First-principles data

According to RPBE-D3//r2SCAN+rVV10, H2S on an amorphous InGaZnO4 film surface with [OH] = 6.9 nm⁻² (non-dissociative adsorption, θ = 0.86 nm⁻²) (remark: not checked against measurements; one small patch, and a learned potential made the glass; the surface is metastable, as it has a lower form; at best metastable, as a reacted form is lower in r2SCAN+rVV10) has a binding energy to the surface (negative if bound) of -0.48 eV.